First-principles data

Calculations on fluorite-type niobium dihydride [Fm$\bar{3}$m, No. 225] with DFT-r2SCAN yield a crystal density of 6.71 g/cm³, a ΔE vs. competing phases of -32 meV atom⁻¹, a cohesive energy per atom of 3.96 eV atom⁻¹ and a density of states at the Fermi level of 0.31 per eV per atom. Measurements on it find a cohesive energy of 4.13 eV per atom.

With DFT-r2SCAN, we obtain for KInO2 [I-42d] a crystal density of 4.32 g/cm³, a ΔE vs. competing phases of 107 meV atom⁻¹ and a cohesive energy per atom of 3.94 eV atom⁻¹.

Calculations on K$_2$SrIr [P$\bar{3}$m1, No. 164] with DFT-r2SCAN yield a crystal density of 2.94 g/cm³, a ΔE vs. competing phases of 35 meV atom⁻¹, a cohesive energy per atom of 2.80 eV atom⁻¹ and a density of states at the Fermi level of 0.68 per eV per atom.

Calculations on BiAsO4 [I41/a] with DFT-PBEsol yield a crystal density of 7.64 g/cm³. In the lab, it shows a density of 7.64 g/cm³ (tetrarooseveltite, scheelite type, from X-ray cell).